According to r2SCAN+rVV10, PtO₂(O₂) (space group C2/m) has a calculated bandgap of 2.0 eV. According to r2SCAN+rVV10, C₈H₁₀N₄NiO₆ (space group P2₁/c) has a depth of the other spin channel's band edge below the valence band maximum of 0.05 eV and a width of the fully spin-polarized energy window above the CBM of 0.01 eV. According to r2SCAN, ordered MoAs₀.₅P₀.₅ (space group Imm2) has a second-order elastic constant C44 of 72.8 GPa, a second-order elastic constant C55 of 120 GPa and a second-order elastic constant C66 of 169 GPa. At the r2SCAN level, Pd8Ga2Ge (space group Immm) shows an unscreened Drude plasma energy of 4.76 eV, a lowest unscreened intraband plasma energy over electric-field directions of 4.43 eV, a plasmonic figure of merit −ε′/ε″ at 633 nm of 0.35, a solar absorptance α_s (opaque) of 35 %, a T_vis of a 10 nm film of 23 % and a hyperbolic window width of 0.00 eV. According to HSE06, BaSrInSbO₆ (space group F4̄3m) has a calculated smallest direct gap of 2.89 eV, a calculated fundamental gap including spin–orbit effects of 2.89 eV and a calculated spin-orbit-corrected direct band-gap energy of 2.89 eV. According to r2SCAN, LaNpO₄(OH)₂ (space group P1̄) has a calculated bandgap of 1.4 eV. At the r2SCAN+U level, RbCo(SeO₄)₂ (space group P1̄) shows an avg. Bader charge (Rb) of 0.91 e, an avg. Bader charge (Co) of 1.87 e, an avg. Bader charge (Se) of 2.98 e and an avg. Bader charge (O) of -1.09 e. According to r2SCAN, CuNi₆S₈ (space group R3̄) has a total magnetic moment per atom of 0.2 μ_B/atom. According to r2SCAN, RhSbSe (space group Pmn2₁) has a resistivity–mean free path product along the worst axis of 280 ×10⁻¹⁶ Ω m². According to r2SCAN + spin-orbit coupling, C₈H₈ClNO₆ (space group P1̄) has a SOC-induced valence-band spin splitting of 0.00 meV, a valence-band spin-splitting coefficient α of 0.00 eV Å, a spin-splitting energy ΔE (CB) of 0.00 meV and a conduction band spin splitting parameter α_c of 0.00 eV Å. At the r2SCAN+rVV10 level, Ag₂ScAlTe₄ (space group I4̄) shows a second-order elastic constant C11 of 54.4 GPa, a second-order elastic constant C12 of 41.7 GPa, a second-order elastic constant C13 of 42.9 GPa, a second-order elastic constant C33 of 58.9 GPa, a second-order elastic constant C44 of 12.2 GPa and a second-order elastic constant C66 of 15.0 GPa. According to r2SCAN, YCo₂Ga (space group Pmma) has a largest on-site spin moment (sphere-integrated) of 1.90 Bohr magnetons and an E(best non-AM order) − E(best AM order) of -203 meV per magnetic atom. According to r2SCAN+rVV10, KTlPaBr6 (space group P-31c) has a mean atomic volume of 39 A^3/atom. According to r2SCAN, Sc₈CS₄ (space group R3̄m) has an imaginary part of the interband dielectric function at 0.5 eV of 44, an imaginary part of the interband dielectric function at 0.75 eV of 36, an imaginary part of the interband dielectric function at 1 eV of 28, an imaginary part of the interband dielectric function at 1.25 eV of 21, an imaginary part of the interband dielectric function at 1.5 eV of 19 and an imaginary part of the interband dielectric function at 2 eV of 12. According to r2SCAN, CoZn5 (space group Cmmm) has a density of states at the Fermi energy of 0.28 per eV per atom. At the r2SCAN level, Sr2TaIr4Ge3 (space group P-4m2) shows a ΔH_f of -0.6 eV per atom.